* P42/nmc tetragonal HfO₂ containing 6.25% cerium on the metal sites, film constrained in plane to the (001) net of the polar phase, biaxially strained by -2%, own lowest-energy orientation, alloy modeled by one Hf₃₀Ce₂O₆₄ SQS: r2SCAN+rVV10 effective coordination number of Ce 7.5, mean bond length of Ce 2.287 Å, effective coordination number of Hf 6.6, mean bond length of Hf 2.134 Å, effective coordination number of O 3.3, mean bond length of O 2.143 Å